First-principles data

crystal	space group	case	theory	maximum eigenvalue of the atom's 3×3 on-site Hessian block (all other atoms frozen) [eV/Å²]	self-force constant along the middle principal axis with the rest of the lattice frozen [eV/Å²]	smallest eigenvalue of the on-site force-constant matrix with all other atoms held fixed [eV/Å²]
diamond cubic Si	Fd-3m	interstitial N next to interstitial N, charge 0, C2h symmetry, atom: the other of the defect's two N, with 3 Si as neighbours	r²SCAN	47.4	22.1	4.42